Computed values

Sc2CuGa2 (C2/m), (010) surface, 8.2 Å film / GGA-PBEsol / N(E) within ~0.2 eV of EF 0.882 states/eV per atom
Sc3RhNi2Sn3 (P-62m), (10-10) surface, 6.3 Å film / GGA-PBEsol / N(E) within ~0.2 eV of EF 0.775 states/eV per atom
CuAgSr, film, in (11-20) orientation,, roughly 11 Å in thickness, outermost Ag sites occupied by Au / r²SCAN (remark: doubtful) / N(E) within ~0.2 eV of EF 0.398 states/eV per atom
SnZr3(111) surface (Pm-3m, #221), 12.7-Å-thick slab / r²SCAN+SOC / N(E) within ~0.2 eV of EF 1.085 states/eV per atom
MoNbS4 (Pmmn, #59), free-standing 2D crystal, layer number N = 1 / HSE06+D3(BJ) / N(E) within ~0.2 eV of EF 0.252 states/eV per atom
AlCoFe4, film, in (110) orientation,, roughly 8 Å in thickness, outermost Al sites occupied by Sn / GGA-PBEsol / N(E) within ~0.2 eV of EF 0.898 states/eV per atom / spin polarization near the Fermi level -33.20 % / maximum spin magnetic moment on a single atom 2.671 μ_B
Au2Ca2PSb (P3m1, #156) / vdW-DF3-opt2 / N(E) within ~0.2 eV of EF 0.111 states/eV per atom
Co2La2Mg(100) surface (P4/mbm, #127), 10.9-Å-thick slab / GGA-PBEsol / N(E) within ~0.2 eV of EF 0.755 states/eV per atom
ε1-Cu3Ge (Pmmn), (001) surface, 9.0 Å film / r²SCAN / N(E) within ~0.2 eV of EF 0.308 states/eV per atom
Ti2ZrHfAs2(100) surface (I4mm, #107), 3.7-Å-thick slab / HISS / N(E) within ~0.2 eV of EF 0.882 states/eV per atom
Au2MgCa, film, in (10-10) orientation,, ~9 Å thick, indexed on the ordered crystal's axes / GGA-PBEsol / N(E) within ~0.2 eV of EF 0.423 states/eV per atom
fcc NpH2(111) surface, 5.9-Å-thick slab / rVV10 (remark: not the ground state) / N(E) within ~0.2 eV of EF 0.877 states/eV per atom / spin polarization near the Fermi level 88.20 % / maximum spin magnetic moment on a single atom 3.010 μ_B
Ru3Ti5, film, in (110) orientation,, roughly 9 Å in thickness, outermost Ru sites occupied by Ni / HISS / N(E) within ~0.2 eV of EF 0.493 states/eV per atom
γ-Rh2SrAs2(100) surface, 6.0-Å-thick slab / r²SCAN / N(E) within ~0.2 eV of EF 0.654 states/eV per atom
CuNiZr2 (P2_1/m, #11) / LDA / N(E) within ~0.2 eV of EF 0.891 states/eV per atom
BiAg5Mg4(110) surface (P4/mmm, #123), 9.5-Å-thick slab / HISS / N(E) within ~0.2 eV of EF 0.272 states/eV per atom
FeCo6Ni2 (Immm), (010) surface, 11.0 Å film / r²SCAN / N(E) within ~0.2 eV of EF 0.909 states/eV per atom / spin polarization near the Fermi level -68.09 % / maximum spin magnetic moment on a single atom 2.925 μ_B
Al5Ti(010) surface (C2/m, #12), 4.3-Å-thick slab / v2-sregTM / N(E) within ~0.2 eV of EF 0.431 states/eV per atom
SnRuLa, film, in (001) orientation,, approximately 10 Å thick, indexed in the ordered unit cell, with Lu on the outermost La sites / GGA-PBEsol / N(E) within ~0.2 eV of EF 0.679 states/eV per atom
Zn2Au2CaSr(11-20) surface (P-3m1, #164), 6.8-Å-thick slab / HSE (remark: doubtful) / N(E) within ~0.2 eV of EF 0.515 states/eV per atom
Ag2Cu3, (101) film, about 8 Å thick, with In for the outermost Ag / HSE (remark: doubtful) / N(E) within ~0.2 eV of EF 0.235 states/eV per atom
AlGaPd(100) surface (I4mm, #107), 5.0-Å-thick slab / GGA-PBEsol / N(E) within ~0.2 eV of EF 0.380 states/eV per atom
Mo3Nb2Si10(001) surface (Fmmm, #69), 11.4-Å-thick slab / GGA-PBEsol / N(E) within ~0.2 eV of EF 0.411 states/eV per atom
NiRhLaP2 (P4/nmm, #129) / HSE / N(E) within ~0.2 eV of EF 0.211 states/eV per atom